DFT results

a mean-field microkinetic model on optB88-vdW//rev-vdW-DF2 (worse than guessing on published processes) run on thermal atomic layer deposition of iridium on the Ir(111) surface from Ir(MeCp)(chd) followed by O3 and then H2, doses: 10 Pa for 2 s then 100 Pa for 10 s then 100 Pa for 10 s, with 5 s purges, chd: 1,3-cyclohexadiene (remark: this model missed its lab check; the model has no sink for the precursor's carbon, so any that stays limits growth; self-limited growth) finished: net Ir deposition per ALD cycle at 100 °C = 1.6 atoms/nm², net Ir deposition per ALD cycle at 200 °C = 2.5 atoms/nm², net Ir deposition per ALD cycle at 300 °C = 2.4 atoms/nm²
a mean-field microkinetic model on RPBE//rev-vdW-DF2 (worse than guessing on published processes) run on Ir(CH2CHCH2)(CO)3/SiH2Cl2 thermal ALD process for IrSi on Si-terminated IrSi(011) (b < a < c), doses: 10 Pa for 2 s then 100 Pa for 10 s, with 5 s purges (remark: this model missed its lab check; growth from the precursor alone may be false; the model has no sink for the precursor's carbon, so any that stays limits growth; no growth of IrSi, with solid C favoured; that may be false, as this functional puts deposition too far uphill; not yet steady) finished: net Ir deposition per ALD cycle at 100 °C = 0.00 atoms/nm², net Si deposition per ALD cycle at 100 °C = 0.00 atoms/nm², net Ir deposition per ALD cycle at 200 °C = 0.036 atoms/nm², net Si deposition per ALD cycle at 200 °C = 0.00 atoms/nm²